β-Si₃N₄(0001) (6.0 NH₂ nm⁻², 6.0 NH nm⁻²) covered with 1.3 nm⁻² of adsorbed HF (in-plane supercell area: 1.50 nm2) was studied in HSE06//r2SCAN+rVV10, where its ΔE_vac vs. the unmodified surface (referenced to the potential deep in the slab) equals 0.10 eV.

Within rev-vdW-DF2//r2SCAN+rVV10, HF-treated Al₂O₃(1-102) (alpha phase, bare before treatment, 4.1 molecules adsorbed per nm²) (in-plane supercell area: 1.22 nm2) is found to have a ΔE_vac vs. the unmodified surface (referenced to the potential deep in the slab) of 1.31 eV.

Within rev-vdW-DF2//r2SCAN+rVV10, Ge(111), with one H on each top Ge atom, after adsorbing 6.4 H per nm² (1.25 nm² cell) (remark: a rebuilt layer, which a real surface needn't reach; r2SCAN+rVV10 missed its lab check on level shifts) is found to have a ΔE_vac vs. the unmodified surface (referenced to the potential deep in the slab) of -0.01 eV.